Computed values

Within r²SCAN+SOC, cubic CaCo3B (calcium cobalt boride) in Pm-3m, No. 221 (remark: doubtful: the run may have ended in a false, metastable or unconverged electronic or spin state) is found to have a magnetic moment of 0.7 μB per atom.

When FeB (Pnma) is measured, the saturation moment per atom is 0.56 μB (extrapolated to 0 K). FeB in Cmcm was studied in r2SCAN, where its magnetic moment equals 1.0 μB per atom.

tetragonal intermetallic MnCu in P4/mmm, No. 123 was studied in r2SCAN, where its magnetic moment equals 0.0 μB per atom.

monoclinic MnMoS4 (manganese tetrathiomolybdate) in P2/m, No. 10 was studied in r2SCAN, where its magnetic moment equals 0.8 μB per atom.

rutile vanadium(IV) oxide in P42/mnm, No. 136 was studied in LDA+U, where its magnetic moment equals 0.3 μB per atom.

tetragonal AgFeSe2 (silver iron selenide) in I-42d, No. 122 (lattice fixed to that of AgFeS2) was studied in HISS, where its magnetic moment equals 0.0 μB per atom.

L21 MnPd2In (external pressure of 2.5 GPa) was studied in r2SCAN, where its magnetic moment equals 1.1 μB per atom.

Within HSEsol, CsCl-type zirconium cobalt (remark: not the ground state) is found to have a magnetic moment of 0.5 μB per atom.

Within TM, cubic Mn4Co4BiSb3 (manganese cobalt bismuth antimonide) in P-43m, No. 215 is found to have a magnetic moment of 1.0 μB per atom.

tetragonal VHfTaO6 (vanadium hafnium tantalum oxide) in P42nm, No. 102 was studied in HSE06, where its magnetic moment equals 0.2 μB per atom.

rhombohedral intermetallic Ti3Al2 in R-3m, No. 166 was studied in HSE03, where its magnetic moment equals 0.3 μB per atom.

rhombohedral BaIrF6 (barium hexafluoroiridate(IV)) in R-3m, No. 166 (biaxial ε_∥ = -0.75%, (11-20) plane) was studied in r2SCAN, where its magnetic moment equals 0.1 μB per atom.

Within r2SCAN, MnCr2Se4 in P-1 (-3% biaxial strain in the (001) plane, other dimensions held) (remark: doubtful) is found to have a magnetic moment of 0.0 μB per atom.

Within PBEsol+SOC, tetragonal intermetallic Nb10FeRe in I4/mmm, No. 139 is found to have a magnetic moment of 0.0 μB per atom.

Mn2AlSi in Immm was studied in PBEsol, where its magnetic moment equals 1.0 μB per atom.

tetragonal intermetallic Ag4Co in I4/m, No. 87 was studied in BEEF-vdW, where its magnetic moment equals 0.3 μB per atom.

tetragonal intermetallic LuScTi4Co6 in I4/mmm, No. 139 (external pressure of 2.5 GPa) was studied in PBEsol, where its magnetic moment equals 0.0 μB per atom.

Within PBEsol, tetragonal intermetallic FeCu2Pt in P4/mmm, No. 123 is found to have a magnetic moment of 0.9 μB per atom.

Within LDA, Cd3FeCu2O6 in C2/m is found to have a magnetic moment of 0.3 μB per atom.

tetragonal Rb2MnI4 (rubidium manganese iodide) in I4/mmm, No. 139 (biaxial ε_∥ = -2.25%, (001) plane) was studied in optB86b-vdW+U, where its magnetic moment equals 0.0 μB per atom.

Experimentally, La2MnNiO6 (double perovskite, P21/c) has a saturation moment per atom of 0.496 μB (ceramic, low temperature). rhombohedral La2MnNiO6 was studied in PBEsol+SOC, where its magnetic moment equals 0.5 μB per atom.

Within SOGGA, tetragonal Fe5S4 (iron sulfide) in I4/m, No. 87 is found to have a magnetic moment of 0.5 μB per atom.

monoclinic intermetallic MnWPt10 in C2/m, No. 12 was studied in AM05 (remark: not the ground state), where its magnetic moment equals 0.4 μB per atom.

Within HSE03, tetragonal Au2 Mg1 Mn1 N2 Ni4 in I4/mmm, No. 139 ((100)-plane biaxial strain: -3%, cell clamped out of plane) (remark: not the ground state) is found to have a magnetic moment of 0.5 μB per atom.